Simulation summary

* loss of one O atom from adsorbed MoO₂Br₂ to the Mo(321) surface, leaving MoOBr₂* and O*, at a CH₃ precoverage of 7.2 per nm², 1.11 nm² cell: harmonic transition-state theory on optB88-vdW//rev-vdW-DF2 (remark: the same calculation in rev-vdW-DF2 missed its lab check on clean surfaces' barriers; the barrier may be too high, as the path starts above the reactants' lowest state; the layer rearranges into a higher form than its reference, and a lower one may exist; the search may have missed a lower arrangement of the layer; may be too fast, as any rise to the separated fragments isn't counted) log10 of the reaction probability per collision from the gas (300 °C, if the layer doesn't block it) 0.0